Q: What does DD-r2SCAN give for a vacant Ga site paired with a substitutional S impurity at the O site (Va_Ga–S_O) in monoclinic gallium(III) oxide (Ga site with 4 O neighbours at a mean 1.84 Å and O site with 3 Ga neighbours at a mean 1.87 Å, magnetic moment 0 μ_B at q = +1 and 1 μ_B at q = 0) (remark: one charge is never the lowest (negative U); the same atoms are lower as another defect; it has rearranged away from the named sites)?
A: The (+/0) defect level above the top of the valence band is 4.39 eV and the (+/0) defect level below the bottom of the conduction band is 1.15 eV.

Task: estimate the DD-RSH-CAM result for Ti on C's site in Si2CN4 [Aea2] (remark: less sure for a partly filled d or f shell; the carriers may be the host's own; a charge may not be stable; this method missed its lab check).
Answer: (3-/4-) defect level above the top of the valence band 6.95 eV and (3-/4-) defect level below the bottom of the conduction band 0.51 eV

Task: estimate the DFT (r2SCAN) result for an oxygen divacancy (Va_O–Va_O) in α-quartz silica [P3₂21, trigonal] (net spin moment: 1 μB for charge +1, 0 μB for charge 0, metastable defect configuration for charge +1) (remark: one charge is never the lowest (negative U); this method missed its lab check).
Answer: (+/0) defect level above the top of the valence band 0.84 eV and (+/0) defect level below the bottom of the conduction band 5.76 eV

Task: estimate the HSE06 on r2SCAN geometries result for an extra Ti atom in hydrogenated amorphous silicon nitride (SiN:H) with 20% H (mean over cells' lowest sites) (remark: not checked against measurements; the glass is a bond-switching model).
Answer: (3+/+) defect level above the top of the valence band 1.29 eV

Task: estimate the HISS result for As on Ge's site next to C on Ge's site in diamond-cubic Ge [Fd-3m] (net spin 1 μB at charge 0 and 0 μB at charge -1) (remark: the pair isn't bound at some charges; this method missed its lab check).
Answer: (0/-) defect level above the top of the valence band 0.86 eV and (0/-) defect level below the bottom of the conduction band 0.20 eV

Task: estimate the hybrid DFT (HSE06) result for a substitutional Ti impurity at the Hf site paired with a substitutional Mg impurity at the Hf site (Ti_Hf–Mg_Hf) in monoclinic hafnia [P2₁/c, monoclinic] (net spin moment: 0 μB for charge 0, 1 μB for charge -1, metastable defect configuration for charge -1) (remark: one charge is never the lowest (negative U)).
Answer: (0/-) defect level above the top of the valence band 3.71 eV and (0/-) defect level below the bottom of the conduction band 2.01 eV

Task: estimate the DFT (r2SCAN) result for an extra Ga atom in amorphous HfO2 (mean over cells' lowest sites) (remark: not checked against measurements; a learned potential made the glass; charge or spin leaves the guest in some cells).
Answer: (+/0) defect level above the top of the valence band 3.50 eV

Task: estimate the hybrid DFT (HSE06) result for a vacancy of Hf in HfZrO4 [Pc] (net spin 1 μB at charge -3 and 0 μB at charge -4) (remark: one charge is never the lowest (negative U)).
Answer: (3-/4-) defect level above the top of the valence band 1.72 eV and (3-/4-) defect level below the bottom of the conduction band 3.90 eV